Computed values

Calculations on a dilute Tl solute in ScTi9N9 (space group P-1) with r²SCAN yield a dilute heat of solution of Tl of 5.65 eV, an enthalpy of solution of Tl at saturation of 5.65 eV and a misfit volume of Tl of 8.6 Å^3. With r²SCAN, we obtain for V2SiC (space group P63/mmc, no. 194) (face: (0 0 1), rich: C) a (001) surface energy γ for the lowest-energy termination at the carbon-rich limit of 2.88 J/m2.